DFT results

| crystal | system | method | remark | reaction threshold energy from thermochemistry at 0 K [eV] |
|---|---|---|---|---|
| electron-attachment-induced cleavage of vapor-phase MnO2 into neutral MnO and the atomic oxygen anion | - | PBE0-D3(BJ)//ωB97X-D3(BJ) | not checked against measurements | 2.48 |
| gas-phase dissociative ionization e⁻ + HiPr-fmd → (CH3)2CHNHCHNC(CH3)2⁺ + H + 2 e⁻ | parent molecule: N,N'-diisopropylformamidine | ωB97M-V//ωB97X-D3(BJ) | - | 8.80 |
| electron-impact polar dissociation of AsBr gas to Br⁻ + As⁺ | - | PBE0-D3(BJ)//ωB97X-D3(BJ) | not checked against measurements; an atom's spin-orbit lowering may be too small | 9.30 |
| gas-phase reaction e + BrF4 → BrF3 + F⁺ + 2e | - | r²SCAN-D4//ωB97X-D3(BJ) | not checked against measurements | 19.13 |
| formation of rearranged CF3OCH2⁻ and neutral H by DEA to CF3OCH3 in the gas phase | parent molecule: methyl trifluoromethyl ether | ωB97M-V//ωB97X-D3(BJ) | not checked against measurements | 2.06 |
| ion-pair production in the gas phase (e + HCNH → CH⁺ + NH⁻ + e) | parent molecule: iminomethyl radical | PBE0-D3(BJ)//ωB97X-D3(BJ) | not checked against measurements | 17.87 |
| reaction MoH(CO)(g) + e⁻ → MoH⁺(g) + CO(g) + 2e⁻ | - | ωB97M-V//ωB97X-D3(BJ) | not checked against measurements | 8.33 |
| dissociation of gas-phase SiCl2(OH2) on electron capture into neutral Cl and a loose fragment complex of overall formula SiCl(OH2)⁻ | - | PBE0-D3(BJ)//ωB97X-D3(BJ) | not checked against measurements | 3.17 |
| electron-induced dipolar dissociation of gaseous GaCl2I into Cl⁻ and GaClI⁺ | - | ωB97M-V//ωB97X-D3(BJ) | not checked against measurements | 8.17 |
| gas-phase dissociative electron attachment e⁻ + InMe2(CF3) → InMe(CF3)⁻ + CH3 | - | ωB97M-V//ωB97X-D3(BJ) | not checked against measurements | 0.67 |
| the gas-phase dissociative ionization e⁻ + WH2F2 → WHF2 + H⁺ + 2 e⁻ | - | r²SCAN-D4//ωB97X-D3(BJ) | not checked against measurements; a ground state's spin is unsure | 16.61 |
| electron-induced dipolar dissociation of gaseous Ru(O)H into O⁻ and RuH⁺ | - | ωB97M-V//ωB97X-D3(BJ) | not checked against measurements; a ground state's spin is unsure | 11.47 |
| the gas-phase dissociative electron attachment e⁻ + AsO2(OH) → AsO(OH)⁻ + O | - | CCSD(T)//ωB97X-D3(BJ) | not checked against measurements | 2.10 |
| gas-phase reaction e + MoCl5(AsH3) → MoCl4(AsH3) + Cl⁺ + 2e | - | PBE0-D3(BJ)//ωB97X-D3(BJ) | not checked against measurements | 14.78 |
| gas-phase ion-pair formation e⁻ + SiMe(OMe)2 → SiMe(OMe)⁺ + OCH3⁻ + e⁻ | - | CCSD(T)//ωB97X-D3(BJ) | not checked against measurements | 9.78 |
| gas-phase dissociative electron attachment e⁻ + n-C3F7OCF=CF2 → CF3CFCF2OCFCF2⁻ (rearranged) + F | parent molecule: perfluoro(propyl vinyl ether) | r²SCAN-D4//ωB97X-D3(BJ) | not checked against measurements | 1.48 |
| electron-attachment-induced cleavage of vapor-phase MoOCl3 into neutral MoCl3 and the atomic oxygen anion | - | r²SCAN-D4//ωB97X-D3(BJ) | not checked against measurements | 4.81 |
| the gas-phase dissociative ionization e⁻ + B(SiH3)Cl2 → BCl2⁺ + SiH3 + 2 e⁻ | - | PBE0-D3(BJ)//ωB97X-D3(BJ) | not checked against measurements | 10.98 |
| the gas-phase ion-pair formation e⁻ + RuI2(CO)4 → RuI(CO)4⁺ + I⁻ + e⁻ | - | r²SCAN-D4//ωB97X-D3(BJ) | not checked against measurements | 6.67 |
| the gas-phase ion-pair formation e⁻ + WF5(NEtMe) → WF4(NEtMe)⁺ + F⁻ + e⁻ | - | PBE0-D3(BJ)//ωB97X-D3(BJ) | not checked against measurements | 8.78 |
| gas-phase ion-pair formation e⁻ + Hf(MeCp)Me → HfMe⁺ + MeCp⁻ + e⁻ | - | B2GP-PLYP-D3(BJ)//ωB97X-D3(BJ) | not checked against measurements | 9.14 |
| the gas-phase ion-pair formation e⁻ + GeEtCl3 → GeEtCl2⁺ + Cl⁻ + e⁻ | - | PBE0-D3(BJ)//ωB97X-D3(BJ) | not checked against measurements | 7.97 |
| reaction AcOH(g) + e⁻ → CH3CO⁺(g) + OH(g) + 2e⁻ | parent molecule: acetic acid | r²SCAN-D4//ωB97X-D3(BJ) | - | 11.59 |
| gas-phase dissociative ionization e⁻ + AlMe(NiPr2) → AlMe⁺ + NiPr2 + 2 e⁻ | - | ωB97M-V//ωB97X-D3(BJ) | not checked against measurements | 9.88 |